| Compound | System | Functional | Remark | Final-state contribution to the O 1s core-level shift relative to the substrate peak [eV] |
|---|---|---|---|---|
| hydroxylated wurtzite ZnO(0001) (5.6 bridging OH/nm²) | surface O atom (bonded to H and 2 Zn; accepting an H bond from O; 0.2 Å above the adsorbate-free surface's top heavy atom) beside the adsorbed product of the step O-H* + InEt3 → O-InEt2* + C2H6, θ = 0.92 nm⁻² | r2SCAN ΔSCF on r2SCAN+rVV10 geometries | its lab check passed, but had no case like this; the slab has an unscreened polarization field; the product may have lower forms | 1.00 |